Relaxed structures from a DFT study of the reaction SiCl4* → SiCl3* + Cl* on Si-terminated tetragonal WSi2(112) precovered with 12.1 O per nm²

They can include metastable forms and reference structures, such as a clean host or a free molecule. Learned potentials proposed many of the starting structures, and made any amorphous part.

A slab (O15Si60W24), relaxed in rev-vdW-DF2 with the first 48 atoms held:
99
Lattice="12.8777 0 0 -3.2607 9.6582 0 0 0 27.5" pbc="T T F"
Si 3.079 3.092 6
Si 9.518 3.092 6
Si -0.154 6.311 6
Si 6.284 6.311 6
Si 3.051 9.531 6
Si 9.49 9.531 6
Si 5.51 2.3 6.67
Si 11.949 2.3 6.67
Si 2.276 5.52 6.67
Si 8.715 5.52 6.67
Si -0.957 8.739 6.67
Si 5.482 8.739 6.67
W 1.479 1.485 7.322
W 7.918 1.485 7.322
W 4.685 4.705 7.322
W 11.124 4.705 7.322
W 1.451 7.924 7.322
W 7.89 7.924 7.322
Si 3.887 0.671 7.973
Si 10.326 0.671 7.973
Si 0.654 3.89 7.973
Si 7.093 3.89 7.973
Si 3.86 7.109 7.973
Si 10.298 7.109 7.973
Si 3.085 3.098 8.643
Si 9.524 3.098 8.643
Si -0.148 6.317 8.643
Si 6.29 6.317 8.643
Si 3.057 9.537 8.643
Si 9.496 9.537 8.643
W 5.493 2.283 9.294
W 11.932 2.283 9.294
W 2.26 5.503 9.294
W 8.699 5.503 9.294
W -0.973 8.722 9.294
W 5.465 8.722 9.294
Si 1.462 1.468 9.946
Si 7.901 1.468 9.946
Si 4.668 4.688 9.946
Si 11.107 4.688 9.946
Si 1.435 7.907 9.946
Si 7.874 7.907 9.946
Si 3.893 0.676 10.616
Si 10.332 0.676 10.616
Si 0.66 3.896 10.616
Si 7.099 3.896 10.616
Si 3.866 7.115 10.616
Si 10.304 7.115 10.616
W 3.077 3.103 11.214
W 9.509 3.103 11.199
W -0.142 6.301 11.188
W 6.29 6.321 11.231
W 3.058 9.514 11.192
W 9.494 9.532 11.239
Si 5.464 2.335 12.019
Si 11.832 2.271 12.019
Si 8.71 5.575 12.035
Si -0.973 8.771 12.018
Si 2.187 5.461 12.053
Si 5.407 8.643 12.054
Si 1.625 1.484 12.53
Si 7.937 1.536 12.466
Si 1.572 7.931 12.541
Si 4.79 4.736 12.575
Si 11.25 4.73 12.557
Si 8.038 8.017 12.664
W 3.988 0.632 13.141
W 7.171 3.899 13.139
W 0.641 3.791 13.234
W 10.449 7.109 13.176
W 10.162 0.676 13.251
W 3.839 7.011 13.263
O -0.472 7.036 14.436
O 5.862 0.678 14.5
O 9.107 3.908 14.58
Si 8.913 2.252 14.701
Si 3.574 2.456 14.689
Si 2.324 5.431 14.694
Si 6.932 5.755 14.701
Si 5.598 8.677 14.681
Si 11.922 1.291 14.757
O -0.093 2.644 14.848
O 2.492 3.714 14.802
Si 6.305 2.302 14.921
O 5.783 6.964 14.862
Si -0.29 5.434 14.995
Si 9.728 5.488 14.96
Si 0.188 8.583 14.98
Si 2.995 8.717 14.996
Si -2.518 8.658 15.123
O 12.636 0.158 15.729
O 4.872 2.799 15.67
O 8.256 6.039 15.672
O 7.692 2.093 15.849
O -1.745 5.179 15.847
O 1.129 5.637 15.878
O 1.59 8.41 15.866
O 4.421 8.965 15.852
O -1.126 8.899 15.976
